First-principles data

## polar orthorhombic hafnium dioxide (space group No. 29), nearest-neighbor Si_Hf–Oᵢ pair, charge +1, C1 symmetry, atom: the defect's O, with 1 O, 1 Si and 1 Hf as neighbours
DFT-r2SCAN results
highest single-atom vibrational wavenumber with all other atoms frozen: 821 cm-1
second-highest vibrational wavenumber from the single-atom partial Hessian (all other atoms frozen): 464 cm-1
lowest vibrational wavenumber from the single-atom partial Hessian (all other atoms frozen): 328 cm-1

## 2H-aluminum nitride, nearest-neighbor B_Al–V_N pair, charge 0, Cs symmetry, atom: the defect's B, with 3 N as neighbours
RPBE at r²SCAN's lattice results
highest single-atom vibrational wavenumber with all other atoms frozen: 669 cm-1

## HfZrO4 (space group Pc), N on O's site next to Si on Hf's site, polar orthorhombic phase, Hf and Zr in alternate (001) planes, charge +3, at a 3-fold site of O, C1 symmetry, atom: the defect's Si, with 4 O and 1 N as neighbours
DFT-r2SCAN results
highest single-atom vibrational wavenumber with all other atoms frozen: 631 cm-1
second-highest vibrational wavenumber from the single-atom partial Hessian (all other atoms frozen): 550 cm-1
lowest vibrational wavenumber from the single-atom partial Hessian (all other atoms frozen): 467 cm-1

## BN (space group F-43m), interstitial B, charge +3, Td symmetry, atom: the defect's B, with 4 N and 6 B as neighbours
DFT-r2SCAN results
highest single-atom vibrational wavenumber with all other atoms frozen: 811 cm-1
second-highest vibrational wavenumber from the single-atom partial Hessian (all other atoms frozen): 805 cm-1
lowest vibrational wavenumber from the single-atom partial Hessian (all other atoms frozen): 799 cm-1